Simulation summary

| Crystal | Space group | System | Theory | Remark | Result |
|---|---|---|---|---|---|
| CuO | P4$_2$/mmc | under biaxial strain of +2.25% in the (110) plane | DFT-r2SCAN | - | electronic DOS in a window of about ±0.2 eV centered on the Fermi energy 0.554 states/eV per atom; average v$_F$ 2.993 10⁵ m/s; E$_{strain}$ 4.354 meV/atom; avg. in-plane stress (+ = tension) 3.042 GPa |
| Nb$_3$CrAl$_2$Ge$_2$ | P3m1 | - | DFT (LDA) | not the ground state | electronic DOS in a window of about ±0.2 eV centered on the Fermi energy 0.787 states/eV per atom; electron spin polarization in an energy window around E$_F$ 4.94 %; largest single-site spin moment (m$_{max}$) 0.783 Bohr magnetons |
| La$_2$Au$_4$Zn$_2$AlGa | C222 | shear strain of +1.8% between the [100] and [010] directions | GAM | doubtful: the k-mesh, or the interpolation on it, may be too coarse | electronic DOS in a window of about ±0.2 eV centered on the Fermi energy 0.718 states/eV per atom |
| Nb$_5$Pb | Cmmm | under biaxial strain of +0.5% in the (010) plane | DFT-PBEsol | - | electronic DOS in a window of about ±0.2 eV centered on the Fermi energy 0.844 states/eV per atom; E$_{strain}$ 0.734 meV/atom; avg. in-plane stress (+ = tension) 1.194 GPa |
| TiTaSTe3 | P3m1 | - | rVV10 | - | electronic DOS in a window of about ±0.2 eV centered on the Fermi energy 0.689 states/eV per atom |
| Ta2Mo5 | I4/mmm | - | vdW-DF3-opt1 | - | electronic DOS in a window of about ±0.2 eV centered on the Fermi energy 0.514 states/eV per atom |
| MnCo2Pb | Fm-3m | -1.5% uniaxial strain along [001] | DFT (LDA) | - | electronic DOS in a window of about ±0.2 eV centered on the Fermi energy 0.375 states/eV per atom; average v$_F$ 5.067 10⁵ m/s; electron spin polarization in an energy window around E$_F$ 63.87 %; largest single-site spin moment (m$_{max}$) 3.058 Bohr magnetons |
| Mn$_4$SnC$_2$As | P-6m2 | - | DFT (LDA) | not the ground state | electronic DOS in a window of about ±0.2 eV centered on the Fermi energy 0.778 states/eV per atom; electron spin polarization in an energy window around E$_F$ -11.73 %; isotropic shear modulus μ (Hill approximation) 78.60 GPa; Hill-averaged Young's modulus 205.1 GPa; elastic constant C$_{11}$ 279.1 GPa; elastic constant C$_{12}$ 119.2 GPa |
| PtIr$_3$Ge$_2$ | P-6m2 | - | DFT-r2SCAN | - | electronic DOS in a window of about ±0.2 eV centered on the Fermi energy 0.386 states/eV per atom |
| Ti$_4$B$_2$SnPb | P2/m | - | DFT-HSE06 | - | electronic DOS in a window of about ±0.2 eV centered on the Fermi energy 0.219 states/eV per atom; isotropic shear modulus μ (Hill approximation) 75.53 GPa; Hill-averaged Young's modulus 187.0 GPa; ν (Hill average) 0.238; polycrystalline P-wave velocity 5.634 km/s; polycrystalline transverse sound velocity 3.304 km/s |
| ZrTi$_2$V | P4/mmm | - | DFT-r2SCAN | - | electronic DOS in a window of about ±0.2 eV centered on the Fermi energy 1.484 states/eV per atom; average v$_F$ 2.721 10⁵ m/s |
| MoAlO2 | R-3m | at 4 GPa | DFT-r2SCAN | - | electronic DOS in a window of about ±0.2 eV centered on the Fermi energy 0.250 states/eV per atom; average v$_F$ 6.784 10⁵ m/s |
| Ti$_3$MoCo$_2$Si$_3$ | Amm2 | under biaxial strain of -1% in the (001) plane | r2SCAN+rVV10 | - | electronic DOS in a window of about ±0.2 eV centered on the Fermi energy 0.526 states/eV per atom |
| VNb$_3$Mo$_3$Al | R3 | - | DFT-HSE06 | - | electronic DOS in a window of about ±0.2 eV centered on the Fermi energy 0.430 states/eV per atom |
| Ba$_3$LiMg$_4$ | P4/mmm | - | HSE12s | - | electronic DOS in a window of about ±0.2 eV centered on the Fermi energy 0.730 states/eV per atom |
| Ti$_2$S$_3$ | R-3 | - | r2SCAN+D3(BJ)-ATM | - | electronic DOS in a window of about ±0.2 eV centered on the Fermi energy 0.567 states/eV per atom |